First-principles data

| formula | space group | system | theory | remark | E_form [eV] |
|---|---|---|---|---|---|
| Ta3Ni2Si | Fd-3m, #227 | neutral Ta antisite on the Ni site (Ta_Ni), supercell size: 24 atoms, reference: pure elements | MACE-MPA-0 (machine-learned potential) | - | 1.34 |
| ordered Si2.5Ge0.5C2 | Cm, #8 | neutral Si-site vacancy (V_Si) (site 4 of 5), supercell size: 30 atoms, reference: pure elements | PET-OMat-S (machine-learned potential) | - | 4.47 |
| ordered Sn0.25Si0.75 | P-4m2, #115 | neutral Si-site vacancy (V_Si) (next to 2 Si and 2 Sn), Si-rich environment, 32 atoms per supercell | r2SCAN meta-GGA | doubtful: it includes the strain energy of another functional's geometry | 2.51 |
| ordered Ge0.1Si0.9 | Cm, #8 | neutral Si-site vacancy (V_Si) (site 7 of 9), Si-rich environment, 30 atoms per supercell | DFT (PBE) | - | 3.46 |
| MgSn3O4 | I4mm | neutral Mg-on-Sn antisite (site 2 of 2), 32-atom cell, from the pure elements | r2SCAN+rVV10 | doubtful: it includes the strain energy of another functional's geometry | -1.97 |
| ordered Mg0.4Cd0.6Te | Cm, #8 | neutral Te-site vacancy (V_Te) (site 3 of 5), supercell size: 30 atoms, reference: pure elements | PBE+D3(BJ) | doubtful: it includes the strain energy of another functional's geometry | 3.67 |
| TaSnS2 | P63/mmc, #194 | neutral O interstitial (O_i), supercell size: 32 atoms, reference: pure elements | DFT (PBEsol) | - | -1.92 |
| HfZr4C2N3 | Cm, #8 | neutral Zr-site vacancy (V_Zr) (site 2 of 4), supercell size: 30 atoms, reference: pure elements | r2SCAN+rVV10 | doubtful | 3.72 |